DFT results

With HSE06 with spin–orbit coupling, we obtain for AgInTe2 (Pna21) a S (undoped, τ ∝ 1/DOS, 600 K) of -716 μV K⁻¹ and a S (undoped, τ ∝ 1/DOS, 900 K) of -476 μV K⁻¹.
Calculations on ZrS<sub>3</sub> (Cmcm, No. 63) with HSE06 with spin–orbit coupling yield a S (undoped, τ ∝ 1/DOS, 900 K) of -866 μV K⁻¹.
Calculations on Ba<sub>3</sub>CrO<sub>6</sub> (Cmc2<sub>1</sub>, No. 36) with HSE06 with spin–orbit coupling (remark: The electrons are so heavy that they may hop rather than move in bands, which the calculation assumes) yield a S (undoped, τ ∝ 1/DOS, 900 K) of 1070 μV K⁻¹.
Calculations on Ag3SF (R3) with r2SCAN with spin–orbit coupling (remark: The undoped crystal's own electrons and holes change the coefficient by 10 μV/K or more up to 10¹⁸ per cm³ at 600 K and up to 10¹⁹ at 900 K, and the second set's often at heavier doping and lower temperature too. Those values, of which some even have their sign reversed, hang on the gap, and on giving electrons and holes the same relaxation time. r2SCAN usually makes a gap too narrow. HSE06 gives these bands a gap of 1.43 eV) yield a S (undoped, τ ∝ 1/DOS, 600 K) of -551 μV K⁻¹ and a S (undoped, τ ∝ 1/DOS, 900 K) of -366 μV K⁻¹.
With r2SCAN with spin–orbit coupling, we obtain for AgBiMo<sub>2</sub>O<sub>8</sub> (I-4m2, No. 119) a S (undoped, τ ∝ 1/DOS, 900 K) of -974 μV K⁻¹.
Calculations on Cu<sub>2</sub>S (P4<sub>3</sub>2<sub>1</sub>2, No. 96) with r2SCAN with spin–orbit coupling (remark: The undoped crystal's own electrons and holes change the coefficient by 10 μV/K or more up to 10¹⁹ per cm³ at 900 K, and the second set's often at heavier doping and lower temperature too. Those values, of which some even have their sign reversed, hang on the gap, and on giving electrons and holes the same relaxation time. r2SCAN usually makes a gap too narrow. HSE06 gives these bands a gap of 1.73 eV) yield a S (undoped, τ ∝ 1/DOS, 600 K) of -707 μV K⁻¹ and a S (undoped, τ ∝ 1/DOS, 900 K) of -456 μV K⁻¹.
Calculations on AgO (P2<sub>1</sub>/c, No. 14) with HSE06 with spin–orbit coupling yield a S (undoped, τ ∝ 1/DOS, 600 K) of -594 μV K⁻¹ and a S (undoped, τ ∝ 1/DOS, 900 K) of -414 μV K⁻¹.
Calculations on Dy<sub>2</sub>CdGe<sub>2</sub> (P4/mbm, No. 127) with HSE06 yield a S (undoped, τ ∝ 1/DOS, 300 K) of 0 μV K⁻¹, a S (undoped, τ ∝ 1/DOS, 600 K) of -1 μV K⁻¹ and a S (undoped, τ ∝ 1/DOS, 900 K) of 0 μV K⁻¹.
With HSE06 with spin–orbit coupling, we obtain for RhAsSe (P2<sub>1</sub>3, No. 198) a S (undoped, τ ∝ 1/DOS, 900 K) of 611 μV K⁻¹.
With r2SCAN with spin–orbit coupling, we obtain for ScIrGe (Pnma, No. 62) (remark: The undoped crystal's own electrons and holes change the coefficient by 10 μV/K or more up to 10²¹ per cm³ at 300 K, up to 10²¹ at 600 K and up to 10²¹ at 900 K, and the second set's often at heavier doping and lower temperature too. Those values, of which some even have their sign reversed, hang on the overlap, and on giving electrons and holes the same relaxation time. HSE06 gives these bands no gap) a S (undoped, τ ∝ 1/DOS, 300 K) of 6 μV K⁻¹, a S (undoped, τ ∝ 1/DOS, 600 K) of 6 μV K⁻¹ and a S (undoped, τ ∝ 1/DOS, 900 K) of 2 μV K⁻¹.
Calculations on BaCaMgP<sub>2</sub> (Cmc2<sub>1</sub>, No. 36) with r2SCAN with spin–orbit coupling (remark: The undoped crystal's own electrons and holes change the coefficient by 10 μV/K or more up to 10¹⁸ per cm³ at 900 K, and the second set's often at heavier doping and lower temperature too. Those values hang on the gap, and on giving electrons and holes the same relaxation time. r2SCAN usually makes a gap too narrow. HSE06 gives these bands a gap of 1.38 eV) yield a S (undoped, τ ∝ 1/DOS, 600 K) of -520 μV K⁻¹ and a S (undoped, τ ∝ 1/DOS, 900 K) of -395 μV K⁻¹.
With HSE06, we obtain for half-Heusler ErPtSb a S (undoped, τ ∝ 1/DOS, 600 K) of -445 μV K⁻¹ and a S (undoped, τ ∝ 1/DOS, 900 K) of -143 μV K⁻¹.
With r2SCAN with spin–orbit coupling, we obtain for Ba<sub>2</sub>BiO<sub>4</sub> (P1, No. 1) (remark: The undoped crystal's own electrons and holes change the coefficient by 10 μV/K or more up to 10¹⁹ per cm³ at 300 K, up to 10²⁰ at 600 K and up to 10²⁰ at 900 K, and the second set's often at heavier doping and lower temperature too. Those values, of which some even have their sign reversed, hang on the gap, and on giving electrons and holes the same relaxation time. r2SCAN usually makes a gap too narrow. HSE06 gives these bands a gap of 0.59 eV) a S (undoped, τ ∝ 1/DOS, 300 K) of -162 μV K⁻¹, a S (undoped, τ ∝ 1/DOS, 600 K) of -90 μV K⁻¹ and a S (undoped, τ ∝ 1/DOS, 900 K) of -75 μV K⁻¹.
Calculations on InS (P-6m2, No. 187) with r2SCAN with spin–orbit coupling yield a S (undoped, τ ∝ 1/DOS, 900 K) of -674 μV K⁻¹.
Calculations on Ba<sub>3</sub>V<sub>2</sub>Se<sub>8</sub> (R-3m, No. 166) with HSE06 with spin–orbit coupling yield a S (undoped, τ ∝ 1/DOS, 900 K) of 830 μV K⁻¹.
With HSE06 with spin–orbit coupling, we obtain for CsCl-type RhAl a S (undoped, τ ∝ 1/DOS, 300 K) of 6 μV K⁻¹, a S (undoped, τ ∝ 1/DOS, 600 K) of 13 μV K⁻¹ and a S (undoped, τ ∝ 1/DOS, 900 K) of 19 μV K⁻¹.
With HSE06 with spin–orbit coupling, we obtain for CdIn<sub>4</sub>As<sub>4</sub>S (R3m, No. 160) a S (undoped, τ ∝ 1/DOS, 300 K) of -638 μV K⁻¹, a S (undoped, τ ∝ 1/DOS, 600 K) of -318 μV K⁻¹ and a S (undoped, τ ∝ 1/DOS, 900 K) of -212 μV K⁻¹.
With r2SCAN+U with spin–orbit coupling, we obtain for BaNiO2 (Cmcm) a S (undoped, τ ∝ 1/DOS, 900 K) of 240 μV K⁻¹.
Calculations on Ba2Ca2BiSbO (I4mm) with HSE06 with spin–orbit coupling yield a S (undoped, τ ∝ 1/DOS, 300 K) of -226 μV K⁻¹, a S (undoped, τ ∝ 1/DOS, 600 K) of -136 μV K⁻¹ and a S (undoped, τ ∝ 1/DOS, 900 K) of -89 μV K⁻¹.
With r2SCAN with spin–orbit coupling, we obtain for CaAl2C2 (P-3m1) (remark: The undoped crystal's own electrons and holes change the coefficient by 10 μV/K or more up to 10¹⁸ per cm³ at 900 K, and the second set's often at heavier doping and lower temperature too. Those values hang on the gap, and on giving electrons and holes the same relaxation time. r2SCAN usually makes a gap too narrow. HSE06 gives these bands a gap of 1.59 eV) a S (undoped, τ ∝ 1/DOS, 600 K) of -655 μV K⁻¹ and a S (undoped, τ ∝ 1/DOS, 900 K) of -514 μV K⁻¹.
Calculations on AgCuIn<sub>2</sub>Te<sub>2</sub>Se<sub>2</sub> (C2, No. 5) with HSE06 with spin–orbit coupling yield a S (undoped, τ ∝ 1/DOS, 600 K) of -547 μV K⁻¹ and a S (undoped, τ ∝ 1/DOS, 900 K) of -361 μV K⁻¹.
With r2SCAN with spin–orbit coupling, we obtain for PtSnSe<sub>4</sub> (P2/m, No. 10) (remark: The undoped crystal's own electrons and holes change the coefficient by 10 μV/K or more up to 10¹⁸ per cm³ at 600 K and up to 10¹⁹ at 900 K, and the second set's often at heavier doping and lower temperature too. Those values hang on the gap, and on giving electrons and holes the same relaxation time. r2SCAN usually makes a gap too narrow. HSE06 gives these bands a gap of 0.86 eV) a S (undoped, τ ∝ 1/DOS, 300 K) of 727 μV K⁻¹, a S (undoped, τ ∝ 1/DOS, 600 K) of 388 μV K⁻¹ and a S (undoped, τ ∝ 1/DOS, 900 K) of 252 μV K⁻¹.
Calculations on Zr<sub>2</sub>TiSe<sub>6</sub> (C2/m, No. 12) with HSE06 with spin–orbit coupling yield a S (undoped, τ ∝ 1/DOS, 300 K) of 720 μV K⁻¹, a S (undoped, τ ∝ 1/DOS, 600 K) of 364 μV K⁻¹ and a S (undoped, τ ∝ 1/DOS, 900 K) of 252 μV K⁻¹.
Calculations on Ba<sub>2</sub>ZnAs<sub>2</sub> (Ibam, No. 72) with HSE06 with spin–orbit coupling yield a S (undoped, τ ∝ 1/DOS, 600 K) of -732 μV K⁻¹ and a S (undoped, τ ∝ 1/DOS, 900 K) of -426 μV K⁻¹.
Calculations on BeGeAsP (I2<sub>1</sub>2<sub>1</sub>2<sub>1</sub>, No. 24) with HSE06 with spin–orbit coupling yield a S (undoped, τ ∝ 1/DOS, 600 K) of 187 μV K⁻¹ and a S (undoped, τ ∝ 1/DOS, 900 K) of 89 μV K⁻¹.
Calculations on cubic GeSe with HSE06 with spin–orbit coupling yield a S (undoped, τ ∝ 1/DOS, 300 K) of 248 μV K⁻¹, a S (undoped, τ ∝ 1/DOS, 600 K) of 154 μV K⁻¹ and a S (undoped, τ ∝ 1/DOS, 900 K) of 118 μV K⁻¹.
With r2SCAN with spin–orbit coupling, we obtain for Se<sub>2</sub>S (P2<sub>1</sub>, No. 4) a S (undoped, τ ∝ 1/DOS, 900 K) of 363 μV K⁻¹.
Calculations on NbGa3 (I4/mmm) with HSE06 with spin–orbit coupling yield a S (undoped, τ ∝ 1/DOS, 300 K) of -32 μV K⁻¹, a S (undoped, τ ∝ 1/DOS, 600 K) of -40 μV K⁻¹ and a S (undoped, τ ∝ 1/DOS, 900 K) of -36 μV K⁻¹.
With r2SCAN with spin–orbit coupling, we obtain for NbCoSi (Pnma) (remark: The undoped crystal's own electrons and holes change the coefficient by 10 μV/K or more up to 10²¹ per cm³ at 300 K, up to 10²¹ at 600 K and up to 10²¹ at 900 K, and the second set's often at heavier doping and lower temperature too. Those values, of which some even have their sign reversed, hang on the overlap, and on giving electrons and holes the same relaxation time) a S (undoped, τ ∝ 1/DOS, 300 K) of -13 μV K⁻¹, a S (undoped, τ ∝ 1/DOS, 600 K) of -24 μV K⁻¹ and a S (undoped, τ ∝ 1/DOS, 900 K) of -20 μV K⁻¹.
Calculations on CuScSeS (C2/m, No. 12) with HSE06 with spin–orbit coupling yield a S (undoped, τ ∝ 1/DOS, 900 K) of 751 μV K⁻¹.
With r2SCAN with spin–orbit coupling, we obtain for BiCuO<sub>2</sub> (P2<sub>1</sub>/m, No. 11) (remark: The undoped crystal's own electrons and holes change the coefficient by 10 μV/K or more up to 10¹⁹ per cm³ at 900 K, and the second set's often at heavier doping and lower temperature too. Those values, of which some even have their sign reversed, hang on the gap, and on giving electrons and holes the same relaxation time. r2SCAN usually makes a gap too narrow. HSE06 gives these bands a gap of 1.75 eV) a S (undoped, τ ∝ 1/DOS, 600 K) of -788 μV K⁻¹ and a S (undoped, τ ∝ 1/DOS, 900 K) of -523 μV K⁻¹.
With r2SCAN with spin–orbit coupling, we obtain for Cu6TaNbS8 (P-4m2) a S (undoped, τ ∝ 1/DOS, 900 K) of 151 μV K⁻¹.